Simulation summary

Crystal	Case	Theory	Remark	Result
the gas-phase reaction MoOCl4 → MoCl4 + O	-	ωB97M-V//PBE0-D3(BJ)	not checked against measurements; unsure, as CCSD(T) disagrees	bond dissociation enthalpy at 298 K 424.9 kJ/mol; Gibbs free energy change of the reaction at 298 K and 1 bar 379 kJ/mol; Gibbs free energy change of the reaction at 500 K and 1 bar 349 kJ/mol; Gibbs free energy change of the reaction at 700 K and 1 bar 320 kJ/mol
HBr on clean Mo(110)	molecular adsorption, coverage 0.89 nm⁻²	RPBE	the same calculation in r2SCAN+rVV10 missed its lab check; at best metastable, as a reacted form is lower in r2SCAN+rVV10	adsorption energy (negative if bound) 0.00 eV
α-cristobalite SiO2(101) surface with 4.9 single silanol groups per nm²	N atom (in C6H18HfN3; bonded to 2 C and Hf; one of 2 alike) of the adsorbed product of the step O-Hf(NEtMe)3* + NH3 → O-Hf(NH2)(NEtMe)2* + HNEtMe (earlier: Hf(NEtMe)4 binds at O-H and loses NEtMe as HNEtMe), at a coverage of 0.61/nm²	r2SCAN ΔSCF on r2SCAN+rVV10 geometries	not checked against measurements; the product may have lower forms	XPS chemical shift of N 1s referenced to N bonded to 2 C and one Hf in TEMAHf vapor 0.08 eV; initial-state contribution to the N 1s core-level shift relative to N bonded to 2 C and Hf in gas-phase Hf(NEtMe)4 0.52 eV; N 1s final-state shift vs. N bonded to 2 C and Hf in TEMAHf vapor -0.44 eV
initially clean Si(111)-(2×2) adatom–rest-atom surface after adsorption of 1.3 H atoms per nm²	reaction H(g) → H(surface), surface area of 1.53 nm² per cell	HSE06//r2SCAN+rVV10	r2SCAN+rVV10 missed its lab check on metals	coverage-averaged reaction energy, 0 → this coverage -3.26 eV
gas-phase reaction CH2CCHC(CH2)OH → CH2CCHC(CH2)O + H	-	optB88-vdW//PBE0-D3(BJ)	not checked against measurements	molar enthalpy of reaction at 298 K 340.6 kJ/mol
amorphous InGaZnO4 of low density (4.75 g/cm³)	In atom (with a share of the trapped electrons; neighbours O at 2.14, 2.14 and 2.18 Å; nearest metal In at 2.96 Å; 1.87 Å from the defect) at an O vacancy (charge 0; the missing O was bonded to 3 In; nearest metals In at 1.9 Å, In at 2.0 Å, In at 3.0 Å, Zn at 3.3 Å and In at 3.6 Å)	HSE06 ΔSCF on r2SCAN geometries	not checked against measurements; a learned potential made the glass	In 3d BE shift vs. mean In BE of the defect-free film -0.67 eV
non-crystalline In–Ga–Zn oxide with [In]:[Ga]:[Zn] = 3:1:2	11 O atoms (those within 4 Å of the defect) at interstitial H (charge -1; as H on metal; nearest metals In at 1.7 Å, Zn at 2.4 Å, Zn at 2.4 Å, Zn at 2.5 Å and In at 2.8 Å)	r2SCAN	not checked against measurements; a learned potential made the glass; usually not the lowest form at this charge; without the cell's charged background, about 0.2 eV higher per unit of positive charge	initial-state ⟨E_B(defect) − E_B(no defect)⟩ for the O 1s level of the same atoms -0.19 eV
β-Si3N4(0001) with 6.0 NH2 and 6.0 NH per nm²	N atom (in Cl2H3HfN2; bonded to H, N and Hf) of the adsorbed product of the step N-HfCl3* + N2H4 → N-HfCl2(NHNH2)* + HCl (earlier: HfCl4 binds at N-H and loses Cl as HCl), coverage 0.67 per nm²	r2SCAN on r2SCAN+rVV10 geometries	the product may have lower forms	Bader charge on N in the ground state -0.89 e; Bader charge of N with the core hole (hole charge included) -0.85 e; core-hole-induced increase in the adsorbate's Bader electron count (overestimates CT) 0.23
α-Al2O3	interstitial O neighboring a substitutional C impurity at the Al site, minimum-energy configuration at every charge state	r2SCAN	not checked against measurements	trap level E_t − E_v (−/+) 2.08 eV; pressure derivative of the (+1/-1) level position above the valence-band maximum 17 meV/GPa; ∂(E_CBM − ε(+1/-1))/∂P 33 meV/GPa
amorphous In-Ga-Zn oxide (In:Ga:Zn = 2:2:1)	Ga atom (neighbours O at 1.89, 1.95, 2.04 and 2.04 Å; H at 1.58 Å; nearest metal Ga at 2.89 Å; 1.58 Å from the defect) at interstitial H (charge -1; as H on metal; nearest metals Ga at 1.6 Å, In at 2.7 Å, Zn at 2.8 Å, In at 3.1 Å and Ga at 3.5 Å)	r2SCAN ΔSCF	not checked against measurements; a learned potential made the glass; usually not the lowest form at this charge; includes a lasting rearrangement of the glass; without the cell's charged background, about 0.2 eV higher per unit of positive charge	Ga 2p BE shift vs. mean Ga BE of the defect-free film -0.15 eV
hydrogenated amorphous silicon carbonitride (SiCN:H) with 39% H	-	HSE06 on r2SCAN+rVV10 cells	the glass is a bond-switching model	calculated E_LUMO − E_HOMO, including tail states 4.76 eV
LaF3(0001)	ligand transfer F* + Si(CH3)4 → CH3* + SiF(CH3)3, which hands CH3 to a top La atom (originally bonded to 9 F), surface area of 1.33 nm² per cell	RPBE//r2SCAN+rVV10	not checked against measurements	adsorption energy of the unreacted molecule (negative = exothermic) 0.59 eV
Al2O3 deposited on Ge(001)	interface 1, the upper (001) face of Ge against Al2O3	HSE06	one small model of the interface; this method missed its lab check	height of the Ge valence band maximum above that of amorphous Al2O3 2.28 eV; E_CBM(a-Al2O3) − E_CBM(Ge) 2.49 eV
intralayer Ga interstitial in free-standing monolayer GaS	-	HSE06	the same atoms are lower as another defect; not checked against measurements	formation energy for q = 0 with μ_Ga = E(bulk Ga) 3.52 eV; E^f(q = 0) at the Ga-rich limit 3.52 eV; E^f(q = 0) at the S-rich limit 5.07 eV
hydrogen-terminated Si(001)-2×1 surface	reaction GeH3SiH3(g) + H* → SiH3* + GeH4(g) (exchange with a surface group; the two bonds swap partners) at a surface Ge atom next to Ge, in-plane supercell area of 2.36 nm²	r2SCAN+rVV10	-	saddle-point distance R(Si···Ge) of the bond formed in the reaction 2.85 Å; saddle-point distance R(Ge···H) of the bond formed in the reaction 1.96 Å; saddle-point distance R(Si···Ge) of the bond broken in the reaction 2.78 Å; saddle-point distance R(Ge···H) of the bond broken in the reaction 2.08 Å; lower bound on the magnitude of the TS imaginary frequency 1022 cm-1
boron replacing one molybdenum atom 4.6 Å beneath the silicon-terminated (10-11) face of hexagonal MoSi2	B displaced from the lattice site after relaxation	r2SCAN+rVV10 on rescaled rev-vdW-DF2 geometries	the same calculation in rev-vdW-DF2 missed its lab check on pure metals; metastable, as the impurity lies lower away from the site	substitution energy of B for Mo (B referenced to gas-phase BH3 minus 3/2 H2, Mo to solid Mo) 3.94 eV